DFT results

| Formula | Space group | Case | Functional | Remark | E_surf [J m-2] | observed |
|---|---|---|---|---|---|---|
| hexagonal PtAs | P63/mmc | (10-10)-oriented surface, slab thickness = 10.1 Å | HISS | doubtful: it includes the strain energy of another functional's geometry | 0.65 | - |
| tetragonal MnFe8 | I4/mmm | (1 0 0)-oriented surface, slab thickness = 8.4 Å | WC | doubtful: it includes the strain energy of another functional's geometry | 3.11 | - |
| tetragonal ordered Sr0.5Ca0.5TiO3 | I-42m | (1 0 0)-oriented surface, slab thickness = 10.8 Å | DFT-PBEsol | - | 1.01 | - |
| trigonal TiMn2O6 | P-31m | (10-10)-oriented surface, slab thickness = 12.4 Å | r²SCAN+rVV10 | not the ground state; doubtful: it includes the strain energy of another functional's geometry | 2.31 | - |
| trigonal ScCuSe2 | P3m1 | (11-20)-oriented surface, slab thickness = 15.5 Å | DFT-HSE06 | - | 0.53 | - |
| BaCu2S2 | Pnma | (001) surface, 10.2 Å film | r²SCAN+D4 | doubtful: it includes the strain energy of another functional's geometry | 0.78 | - |
| cubic TaMn2Si | Fm-3m | (1 1 0)-oriented surface, slab thickness = 8.2 Å | HISS | doubtful: it includes the strain energy of another functional's geometry | 0.95 | - |
| tetragonal CaIr2In7 | I4/mmm | (1 0 0)-oriented surface, slab thickness = 9.1 Å | MACE-MPA-0 (machine-learned potential) | - | 0.70 | - |
| monoclinic CoCu3Sn6 | P21/c | (0 0 1)-oriented surface, slab thickness = 9.1 Å | DFT (LDA) | doubtful: it includes the strain energy of another functional's geometry | 1.11 | - |
| hexagonal MgYAl | P63/mmc | (10-10)-oriented surface, slab thickness = 17.4 Å | DFT-HSE06 | doubtful: it includes the strain energy of another functional's geometry | 1.51 | - |
| monoclinic CdSnGe2O6 | C2/c | (0 0 1)-oriented surface, slab thickness = 5.3 Å | DFT (LDA) | doubtful: it includes the strain energy of another functional's geometry | 0.62 | - |
| LaIr2Al3 | Cmcm | (110) surface, 6.2 Å film | DFT-PBEsol | - | 1.71 | - |
| hexagonal Ca5Mg | P-6m2 | (11-20)-oriented surface, slab thickness = 7.6 Å | DFT-r2SCAN | - | 0.51 | - |
| tetragonal ordered Hf0.5Zr0.5Ga | I-4m2 | (0 0 1)-oriented surface, slab thickness = 10.1 Å | DFT-PBEsol | - | 1.66 | - |
| orthorhombic In2AlSb3 | Imm2 | (0 1 0)-oriented surface, slab thickness = 6.8 Å | vdW-DF3-opt2 | doubtful: it includes the strain energy of another functional's geometry | 0.53 | - |
| tetragonal Mn2Ge | I4/mmm | (0 0 1)-oriented surface, slab thickness = 12.3 Å | DFT-PBEsol | - | 1.09 | - |
| cubic VTc | Pm-3m | (1 1 0)-oriented surface, slab thickness = 6.3 Å | MACE-MPA-0 (machine-learned potential) | - | 2.80 | - |
| trigonal RuNi | P3m1 | (11-20)-oriented surface, slab thickness = 6.6 Å | MACE-MPA-0 (machine-learned potential) | - | 2.65 | - |
| tetragonal RuNi2Cu | P4/mmm | (1 1 0)-oriented surface, slab thickness = 3.6 Å | DFT-PBEsol | - | 2.58 | - |
| tetragonal La8Zn | I4/mmm | (1 1 0)-oriented surface, slab thickness = 7.5 Å | DFT-HSE06 | doubtful: it includes the strain energy of another functional's geometry | 0.73 | - |
| orthorhombic Sr2MgBi2 | Cmc21 | (1 1 0)-oriented surface, slab thickness = 18.8 Å | optPBE-vdW | doubtful: it includes the strain energy of another functional's geometry | 0.78 | - |
| orthorhombic Sc5HfZn6 | Cmmm | (0 1 0)-oriented surface, slab thickness = 14.0 Å | r²SCAN+SOC | doubtful: it includes the strain energy of another functional's geometry | 1.48 | - |
| tetragonal MnNiN2 | I-42d | (1 1 0)-oriented surface, slab thickness = 7.5 Å | HSEsol | doubtful: it includes the strain energy of another functional's geometry | 1.31 | - |
| tetragonal U2Co2Sn | P4/mbm | (1 0 0)-oriented surface, slab thickness = 7.2 Å | PBEsol+SOC | - | 1.92 | - |
| YCu4P2 | P42/mnm | (001) surface, 3.7 Å film | HISS | doubtful: it includes the strain energy of another functional's geometry | 1.28 | - |
| tetragonal Ba3Mg4La | P4/mmm | (1 1 0)-oriented surface, slab thickness = 11.7 Å | r²SCAN+D3(BJ)-ATM | doubtful: it includes the strain energy of another functional's geometry | 0.58 | - |
| orthorhombic BaYb2NiO5 | Immm | (1 0 0)-oriented surface, slab thickness = 5.5 Å | DFT-r2SCAN | doubtful: the cell isn't fully relaxed | 1.53 | - |
| tetragonal TaMoO4 | I41md | (1 0 0)-oriented surface, slab thickness = 3.4 Å | mBEEF | doubtful: it includes the strain energy of another functional's geometry | 1.36 | - |
| rhombohedral Fe | R-3m | (0001)-oriented surface, slab thickness = 13.5 Å | AM05 | doubtful: it includes the strain energy of another functional's geometry | 3.33 | Fe (phase not stated): mean surface energy = 2.1 J/m² (generally measured just below melting point) |
| BaLa2Pt | R-3m | (11-20) surface, 10.6 Å film | PET-MAD-S 1.6 (machine-learned potential) | - | 0.75 | - |
| monoclinic Mg6InGa5 | C2/m | (0 1 0)-oriented surface, slab thickness = 12.9 Å | DFT-PBEsol | - | 0.77 | - |
| tetragonal ScTi2Ga4 | I4/mmm | (1 0 1)-oriented surface, slab thickness = 8.3 Å | DFT-r2SCAN | - | 1.51 | - |